DFT results

Formula	Case	Method	Remark	Electric quadrupole coupling constant C_Q of the O-17 nucleus [MHz]	Electric field gradient asymmetry parameter
amorphous InGaZnO4 of low density (5.24 g/cm³)	O atom (bonded to 1 In, 1 Ga and 2 Zn; 3.52 Å from the defect) at an O vacancy (charge 0; the missing O was bonded to 1 Ga and 2 Zn; nearest metals Ga at 1.6 Å, Zn at 1.7 Å, Zn at 2.1 Å, Zn at 2.9 Å and Ga at 3.0 Å)	DFT-r2SCAN	such values missed their lab check; a learned potential made the glass; includes a lasting rearrangement of the glass	1.33	0.74